Calculated properties

r²SCAN gives orthorhombic As3 Ba1 Rh5 (Cmcm) a plasma energy in r2SCAN of 1.96 eV, a resistivity at 300 K of a square wire 8 nm wide in r2SCAN of 106.9 μΩ cm, a phonon-limited resistivity at 77 K by Ziman's formula in r2SCAN of 18.51 μΩ cm, a Drude lifetime of the electrons at 300 K in r2SCAN of 11.9 fs, a rise of the phonon-limited resistivity with temperature at 300 K in r2SCAN of 0.357 % per K and a ratio of the highest to the lowest resistivity by direction in r2SCAN of 1.50.

the bands' velocities (r2SCAN, with PBEsol's spin-orbit correction) gives orthorhombic Ir2 Sn1 Sr2 (Immm) (spin-orbit: if heavy) a plasma energy in r2SCAN of 3.23 eV.

r²SCAN predicts that tetragonal Ga1 Ge2 Ru3 (P4/mmm) has a plasma energy in r2SCAN of 6.44 eV, a resistivity at 300 K of a square wire 8 nm wide in r2SCAN of 17.0 μΩ cm, a phonon-limited resistivity at 77 K by Ziman's formula in r2SCAN of 1.27 μΩ cm, a Drude lifetime of the electrons at 300 K in r2SCAN of 16.5 fs, a rise of the phonon-limited resistivity with temperature at 300 K in r2SCAN of 0.356 % per K and a ratio of the highest to the lowest resistivity by direction in r2SCAN of 1.18.

r²SCAN gives NdPt3B (P4mm) a plasma energy in r2SCAN of 3.80 eV, a resistivity at 300 K of a square wire 8 nm wide in r2SCAN of 37.7 μΩ cm, a phonon-limited resistivity at 77 K by Ziman's formula in r2SCAN of 1.43 μΩ cm, a Drude lifetime of the electrons at 300 K in r2SCAN of 40.5 fs, a rise of the phonon-limited resistivity with temperature at 300 K of 0.380 % per K and a ratio of the highest to the lowest resistivity by direction in r2SCAN of 1.09.

the bands' velocities (r2SCAN, with PBEsol's spin-orbit correction) gives cubic Au1 Sb1 (Fm-3m) a plasma energy in r2SCAN of 9.64 eV.

r²SCAN gives tetragonal Ni5 Sb1 Te2 (I4/mmm) a plasma energy in r2SCAN of 3.83 eV, a resistivity at 300 K of a square wire 8 nm wide in r2SCAN of 26.7 μΩ cm, a phonon-limited resistivity at 77 K by Ziman's formula in r2SCAN of 5.22 μΩ cm, a Drude lifetime of the electrons at 300 K in r2SCAN of 11.5 fs, a rise of the phonon-limited resistivity with temperature at 300 K in r2SCAN of 0.354 % per K and a ratio of the highest to the lowest resistivity by direction in r2SCAN of 10.98.

the bands' velocities (r2SCAN, with PBEsol's spin-orbit correction) gives trigonal N1 Ta1 Ti1 (P3m1) a plasma energy in r2SCAN of 3.21 eV.

r²SCAN predicts that orthorhombic Ni3 Sn5 Y2 (Cmc2<sub>1</sub>) has a plasma energy in r2SCAN of 2.18 eV, a resistivity at 300 K of a square wire 8 nm wide in r2SCAN of 87.4 μΩ cm, a phonon-limited resistivity at 77 K by Ziman's formula in r2SCAN of 15.38 μΩ cm, a Drude lifetime of the electrons at 300 K in r2SCAN of 12.6 fs, a rise of the phonon-limited resistivity with temperature at 300 K in r2SCAN of 0.350 % per K and a ratio of the highest to the lowest resistivity by direction of 2.21.

the bands' velocities (r2SCAN, with PBEsol's spin-orbit correction) gives tetragonal O9 Sr1 Ta7 (P4/mmm) a plasma energy in r2SCAN of 2.78 eV.

r²SCAN gives tetragonal As2 Ba1 Cu2 (I4/mmm) a plasma energy in r2SCAN of 4.31 eV, a resistivity at 300 K of a square wire 8 nm wide in r2SCAN of 52.7 μΩ cm, a phonon-limited resistivity at 77 K by Ziman's formula in r2SCAN of 10.88 μΩ cm, a Drude lifetime of the electrons at 300 K in r2SCAN of 5.3 fs, a rise of the phonon-limited resistivity with temperature at 300 K in r2SCAN of 0.343 % per K and a ratio of the highest to the lowest resistivity by direction in r2SCAN of 2.22.

the bands' velocities (r2SCAN, with PBEsol's spin-orbit correction) predicts that orthorhombic Au1 Ge1 Na1 (Imm2) has a plasma energy in r2SCAN of 4.62 eV.

r²SCAN predicts that orthorhombic As2 Si2 Zr5 (Cmce) has a plasma energy in r2SCAN of 2.14 eV, a resistivity at 300 K of a square wire 8 nm wide in r2SCAN of 74.2 μΩ cm, a phonon-limited resistivity at 77 K by Ziman's formula in r2SCAN of 7.70 μΩ cm, a Drude lifetime of the electrons at 300 K in r2SCAN of 19.7 fs, a rise of the phonon-limited resistivity with temperature at 300 K of 0.372 % per K and a ratio of the highest to the lowest resistivity by direction in r2SCAN of 1.80.